Calculated properties

compound & symmetry & system & theory & remark & result & lab value \\
\hline
monoclinic Ga$_2$S$_3$ & - & - & HSE06@PBE & - & computed smallest direct gap 2.768 eV & optical gap 3.44 eV (α, monoclinic) \\
GaAlSb$_2$ & Pm & neutral V$_{Sb}$ defect (site 3 of 6), relative to the pure elements, supercell of 24 atoms & PBEsol & - & formation energy 3.13 eV & - \\
Mn$_2$PtNi (110) surface & Pmmm & film thickness 6.2 Å & LDA & doubtful & density of states within about 0.2 eV of the Fermi level 1.588 states/eV per atom & - \\
zinc-blende SiGe & F$\bar{4}$3m & - & LDA & - & volume 20.6 Å³ per atom & - \\
AlIn$_3$N$_4$ & P$\bar{4}$3m & neutral V$_{N}$ defect, relative to the pure elements, supercell of 32 atoms & PBEsol & - & formation energy 1.95 eV & - \\
B$_2$O$_3$ & R$\bar{3}$c & 2D form, 4 ML & HSE06@PBE & - & ionization potential 8.71 eV & - \\
zinc-blende InAs (110) surface & F$\bar{4}$3m & film thickness 17.2 Å & PBE & - & surface energy 0.49 J/m² & surface energy 0.43 J/m² (single crystal, (110) face, indentation) \\
NiPt & R-3m & (11-20) surface, 8.0 Å film & PBEsol & - & mean distance to the nearest neighbour 2.518 Å; distance between the film's outermost nuclei 6.611 Å; shortest distance between two atoms 2.456 Å & - \\
RbCd$_4$As$_3$ & R$\bar{3}$m & - & r2SCAN & - & density of states within about 0.4 eV of the Fermi level 0.041 states/eV per atom & - \\
Al$_2$CS (11$\bar{2}$0) surface & R3m & film thickness 10.4 Å & HSEsol & - & computed smallest direct gap 1.700 eV & - \\
NbSiAs (100) surface & P4/nmm & film thickness 7.0 Å & MACE-MPA-0 (machine-learned potential) & - & surface energy 1.86 J/m² & - \\
Ge$_2$SeTe & Cm & neutral Te$_{Se}$ defect (site 2 of 3), 36-atom simulation cell & r2SCAN & - & computed widest gap near the Fermi level 0.372 eV; computed gap between filled and empty levels 0.372 eV & - \\
Pb$_2$SSe (11$\bar{2}$0) surface & R$\bar{3}$m & film thickness 4.3 Å & PET-OMat-S (machine-learned potential) & - & surface energy 0.18 J/m² & - \\
TaNb2N3 & - & (10-10) film, about 7 Å thick ({11-20} on the underlying hexagonal axes) & PBE & - & lattice constant a 5.123 Å; lattice constant b 8.664 Å; mean distance to the nearest neighbour 2.146 Å; height between the outermost atoms 5.750 Å & - \\
AgCuS$_2$ (010) surface & P2$_1$/c & film thickness 9.5 Å & PBE & - & work function 5.52 eV & - \\
half-Heusler YPtSb (110) surface & - & film thickness 9.2 Å & r2SCAN & - & work function 3.55 eV & - \\